Computed values

Task: estimate the r2SCAN+rVV10 result for the tetragonal (P42/nmc) phase of Hf0.5Zr0.5O2 with cation-site Y on 6.25% of cation sites and anion-site H on 3.12% of anion sites (stress-free, one quasi-random Hf15Zr15Y2O62H2 cell).
Answer: volume/cation 33.45 Å3

Task: estimate the r2SCAN+rVV10 result for cation-codoped polar orthorhombic HfO2 containing Mg (6.25% of cation sites) and Mo (6.25% of cation sites) (stress-free, one quasi-random Hf28Mg2Mo2O64 cell, uniform polarization reversal with oxygen crossing the cation planes, through Pbcm).
Answer: transition-state volume per cation 32.09 Å3 and theoretical electronic band gap (at the transition state) 2.14 eV

Task: estimate the r2SCAN+rVV10 result for Pca2₁ Hf0.75Zr0.25O2 with 6.25% Ba on cation sites, compensated by vacancies on 3.12% of O sites (stress-free, one quasi-random Hf23Zr7Ba2O62 cell, uniform polarization reversal with oxygen crossing the cation planes, through Pbcm).
Answer: transition-state volume per cation 33.44 Å3 and theoretical electronic band gap (at the transition state) 4.08 eV

Task: estimate the r2SCAN+rVV10 result for antipolar orthorhombic (Pbca) Hf0.5Zr0.5O2 with Ba on 3.12% of the cation sites and compensating vacancies on 1.56% of the O sites (clamped to the polar phase's (001) plane at -1% biaxial strain, in its own lowest orientation, one quasi-random Zr16Hf15BaO63 cell).
Answer: volume/cation 33.36 Å3 and average in-plane normal stress, (σ_1 + σ_2)/2, tension positive -3.0 GPa

Task: estimate the r2SCAN+rVV10 result for wurtzite GaN with 16.7% Zn and 16.7% Si on the cation sublattice ((0001) film at 0% biaxial strain, one quasi-random Ga32Zn8Si8N48 cell, uniform polarization reversal through the layered hexagonal structure).
Answer: transition-state volume per cation 21.57 Å3, ratio of lattice constants c/a at the transition state 1.596 and theoretical electronic band gap (at the transition state) 1.91 eV

Task: estimate the r2SCAN+rVV10 result for cation-codoped polar orthorhombic HfO2 containing La (3.12% of cation sites) and P (3.12% of cation sites) (stress-free, one quasi-random Hf30LaPO64 cell).
Answer: volume/cation 33.59 Å3 and mean anion polar displacement (fluorite reference) 0.257 Å

Task: estimate the r2SCAN+rVV10 result for polar orthorhombic ZrO2 (space group Pca2₁) ((101) film at -1% biaxial strain, uniform polarization reversal with the polar and spacer layers swapping roles) (remark: another path to the same state is lower).
Answer: transition-state volume per cation 35.08 Å3 and theoretical electronic band gap (at the transition state) 4.82 eV

Task: estimate the r2SCAN+rVV10 result for wurtzite AlN with Ca on 4.17% of the cation sites and Ge on 4.17% of the cation sites (stress-free, one quasi-random Al44Ca2Ge2N48 cell, lowest unconstrained path found for polarization reversal in 48 formula units).
Answer: transition-state volume per cation 21.66 Å3, ratio of lattice constants c/a at the transition state 1.611 and theoretical electronic band gap (at the transition state) 3.62 eV